| compound | symmetry | theory | remark | alloy formation enthalpy from the I-42m parent compounds CuHg2GaS4 and CuHg2GaTe4 [meV per atom] |
|---|---|---|---|---|
| monoclinic CuHg2GaTe2S2 | C2, monoclinic | r²SCAN | - | 20.64 |
| monoclinic CuHg2GaTe3S | Cm, monoclinic | PBEsol+D3(BJ) | doubtful: it includes the strain energy of another functional's geometry | 15.43 |